Calculations on the Ag-In compound Ag3In2 (space group P-3m1) with TM yield a formation energy of 0.0 eV per atom. Calculations on Cd3Y2O6 (cadmium yttrium oxide) (space group R3m) with rMS-RPBEl (remark: doubtful: it includes the strain energy of another functional's geometry) yield a formation energy of -2.0 eV per atom. Calculations on Nb2ZrSe4Te2 (space group P-3m1) with PET-MAD-S 1.6 (machine-learned potential) (remark: doubtful: it includes the strain energy of another functional's geometry) yield a formation energy of -1.0 eV per atom. With mBEEF, we obtain for K2NaFeBr6 (potassium sodium iron bromide) (space group Fm-3m) (remark: not the ground state) a formation energy of -1.4 eV per atom. Calculations on Ag2Al2S3Te (space group C2) with PBEsol+D3(BJ) (remark: doubtful: it includes the strain energy of another functional's geometry) yield a formation energy of -0.6 eV per atom. With DFT (LDA), we obtain for InGeSb (space group P63mc) (remark: doubtful: it includes the strain energy of another functional's geometry) a formation energy of 0.1 eV per atom. Calculations on AgIn2H7 (silver indium hydride) (space group R-3m) with vdW-DF-cx yield a formation energy of 0.5 eV per atom. With DFT-HSE06, we obtain for NaIrS2 (sodium iridium sulfide) (space group P-3m1) a formation energy of -0.9 eV per atom.